[r²SCAN] ordered Lu₂Zr₁.₅Ti₀.₅O₇ (#166): energy of formation = -3.7 eV/atom
[HSE] Nb₇WCo₁₆ (#215): density of states within about 0.4 eV of the Fermi level = 0.860 states/eV per atom
[vdW-DF-C09] Pd2Au2Ag3 (C2/m), (100) surface, 8.8 Å film (remark: doubtful: it includes the strain energy of another functional's geometry): surface energy = 1.9 J/m2
[r²SCAN] Mg₃NbIr₄ (#123): density of states within about 0.4 eV of the Fermi level = 0.250 states/eV per atom
[r²SCAN+SOC] Nb₃B₂ (#127), In dopant on a Nb site (In_Nb) (6-fold site), 1/18 substitution (remark: doubtful: it includes the strain energy of another functional's geometry): substitution energy = 4.1 eV
[SevenNet-l3i5 (machine-learned potential)] Ti₃Ru₂(101) slab (#123), 9.0 Å thick: surface energy = 2.1 J/m2
[r²SCAN+D3(BJ)] Na₂CdGeSe₄ (#82), Sb dopant on a Ge site (Sb_Ge), 1/4 substitution: net spin moment of the cell = 1 μB, largest spin moment on one atom = 0.150 μB
[r²SCAN+D3(BJ)] ZrVSe4 (P2/m), As substituting for Se (next to 1 V and 2 Zr), 12.5% As: lattice constant a = 6.009 Å, lattice constant b = 3.610 Å, lattice constant c = 6.223 Å, mean distance from the doped site to its 3 nearest neighbours = 2.616 Å, change in volume per atom = -1.078 %
[HISS] marcasite-type OsTe₂: calculated band gap = 1.4 eV
[BEEF-vdW] SrAuBi2, (100) film, about 7 Å thick (on the ordered crystal's own axes) (remark: doubtful): density of states within about 0.2 eV of the Fermi level = 0.612 states/eV per atom
[GGA-PBEsol] Y2RhSi2 (P4/mbm), (100) surface, 6.5 Å film: density of states within about 0.2 eV of the Fermi level = 0.839 states/eV per atom
[r²SCAN] AuInSb (P3m1), (11-20) surface, 10.1 Å film: surface energy = 0.6 J/m2
[vdW-DF2] RuNi₆Cu (#123), neutral Ru monovacancy (V_Ru), 32-atom supercell: density of states within about 0.4 eV of the Fermi level = 1.502 states/eV per atom, spin polarisation near the Fermi level = -15.56 %, net spin moment of the cell = 7.402 μB, largest spin moment on one atom = 0.384 μB
[HSE] Hf₃SnO₈ (#3), S dopant on an O site (S_O) (site 1 of 4), 1/16 substitution: calculated widest gap near the Fermi level = 3.934 eV, calculated gap between filled and empty levels = 3.934 eV
[r²SCAN+D3(BJ)-ATM] AuAlS2 (P42/m), neutral Al vacancy, 32-atom cell: net spin moment of the cell = 3 μB, largest spin moment on one atom = 0.396 μB
[r²SCAN+rVV10] ordered Ga₀.₅Al₀.₅P₀.₈₇₅As₀.₁₂₅ (#1), neutral interstitial H (Hᵢ), 32-atom supercell, elemental reference states (remark: doubtful: it includes the strain energy of another functional's geometry): defect formation energy = 2.0 eV